First-principles data

Calculations on Si: the Si(001) surface with 1 Al, 2 O and 1 H added, structure 709ccd with r2SCAN yield an energy difference ΔE with respect to the starting configuration of -0.10 eV.